SevenNet-0 (machine-learned potential) predicts that Zn2C in P63/mmc has a C44 of 12.18 GPa, a Poisson's ratio ν$_H$ in the Hill approximation of 0.344, a polycrystalline P-wave velocity of 4.317 km/s, an aggregate shear-wave velocity V$_S$ of 2.105 km/s and a Debye characteristic temperature from elastic data of 294.3 K.
PET-OMat-S (machine-learned potential) gives MgLuZn in P$\bar{6}$2m a C44 of 47.37 GPa, a Poisson's ratio ν$_H$ in the Hill approximation of 0.340, a polycrystalline P-wave velocity of 3.435 km/s, an aggregate shear-wave velocity V$_S$ of 1.690 km/s and a Debye characteristic temperature from elastic data of 202.7 K.